{"formula": "N at the Σ3 (111)[1-10] symmetric tilt grain boundary in bcc W", "case": "interstitial, 1.44 solute atoms per nm²", "xc": "PBEsol + SOC + Landauer transport", "remark": "the same calculation in r2SCAN missed its lab check on pure metals' clean boundaries; may not be converged", "excess specific resistance relative to the clean boundary [fΩ m²]": -0.090, "resistance-area product [fΩ m²]": 1.36, "mean electron reflectance [%]": 51.7, "Landauer conductance divided by cross-sectional area [×10¹⁵ S/m²]": 0.3816}
{"formula": "substitutional Mo on the Al site of the Σ9(221)[1-10] symmetric tilt grain boundary in CsCl-type NiAl", "case": "1.35 at/nm² of solute", "xc": "PBEsol + Landauer transport", "remark": "the same calculation in r2SCAN missed its lab check on pure metals' clean boundaries; a lower structure may exist; may not be converged", "excess specific resistance relative to the clean boundary [fΩ m²]": 0.12, "resistance-area product [fΩ m²]": 1.18, "mean electron reflectance [%]": 55.7, "Landauer conductance divided by cross-sectional area [×10¹⁵ S/m²]": 0.4723}
{"formula": "Ti at the Σ19 (331)[1-10] symmetric tilt grain boundary in fcc Al", "case": "substituting for Al, 1.15 solute atoms per nm²", "xc": "r2SCAN + Landauer transport", "remark": "this method missed its lab check on pure metals' clean boundaries; may not be converged", "excess specific resistance relative to the clean boundary [fΩ m²]": 0.096, "resistance-area product [fΩ m²]": 0.470, "mean electron reflectance [%]": 39.2, "Landauer conductance divided by cross-sectional area [×10¹⁵ S/m²]": 0.8344}
{"formula": "Ag at the Σ9 (114)[1-10] symmetric tilt boundary in face-centred cubic Cu", "case": "sitting substitutionally on Cu positions, solute excess counted as 3.69 solute atoms per nm²", "xc": "LAK + Landauer transport", "remark": "the same calculation in r2SCAN missed its lab check on pure metals' clean boundaries; a lower structure may exist; may not be converged", "excess specific resistance relative to the clean boundary [fΩ m²]": 0.017, "resistance-area product [fΩ m²]": 0.139, "mean electron reflectance [%]": 13.6, "Landauer conductance divided by cross-sectional area [×10¹⁵ S/m²]": 0.9764}
{"formula": "N-doped Σ5 (001) twist grain boundary of fcc Ir", "case": "interstitially segregated, 2.71 solute atoms per square nanometre", "xc": "PBEsol + SOC + Landauer transport", "remark": "the same calculation in r2SCAN missed its lab check on pure metals' clean boundaries; may not be converged", "excess specific resistance relative to the clean boundary [fΩ m²]": -0.025, "resistance-area product [fΩ m²]": 0.587, "mean electron reflectance [%]": 53.0, "Landauer conductance divided by cross-sectional area [×10¹⁵ S/m²]": 0.9035}
{"formula": "Ru at the Σ3 (111)[1-10] symmetric tilt grain boundary (coherent twin) in fcc Rh", "case": "substituting for Rh, 1.33 solute atoms per nm²", "xc": "r2SCAN + Landauer transport", "remark": "this method missed its lab check on pure metals' clean boundaries; the solute hardly binds there; the solute's site lies off the boundary plane; may not be converged", "excess specific resistance relative to the clean boundary [fΩ m²]": 0.0127, "resistance-area product [fΩ m²]": 0.0864, "mean electron reflectance [%]": 16.1, "Landauer conductance divided by cross-sectional area [×10¹⁵ S/m²]": 1.858}
{"formula": "Ru solute at the Σ5(001) twist GB in bcc Mo", "case": "sitting substitutionally on Mo positions, solute excess counted as 2.01 solute atoms per nm²", "xc": "PBEsol + Landauer transport", "remark": "the same calculation in r2SCAN missed its lab check on pure metals' clean boundaries; may not be converged", "excess specific resistance relative to the clean boundary [fΩ m²]": 0.070, "resistance-area product [fΩ m²]": 1.14, "mean electron reflectance [%]": 59.2, "Landauer conductance divided by cross-sectional area [×10¹⁵ S/m²]": 0.5194}
{"formula": "Ag substituting for Al at the (211) twin boundary in θ-CuAl2", "case": "2.71 solute atoms per nm²", "xc": "PBEsol + Landauer transport", "remark": "the same calculation in r2SCAN missed its lab check on pure metals' clean boundaries; may include another fault beside the boundary; may not be converged", "excess specific resistance relative to the clean boundary [fΩ m²]": 0.283, "resistance-area product [fΩ m²]": 1.15, "mean electron reflectance [%]": 53.2, "Landauer conductance divided by cross-sectional area [×10¹⁵ S/m²]": 0.4625}
{"formula": "W_Ru at the Σ5(210)[001] STGB in RuAl (CsCl structure)", "case": "2.51 at/nm² of solute", "xc": "LAK + Landauer transport", "remark": "the same calculation in r2SCAN missed its lab check on pure metals' clean boundaries; the solute changed the boundary's structure; may not be converged", "excess specific resistance relative to the clean boundary [fΩ m²]": 1.39, "resistance-area product [fΩ m²]": 3.33, "mean electron reflectance [%]": 81.6, "Landauer conductance divided by cross-sectional area [×10¹⁵ S/m²]": 0.2447}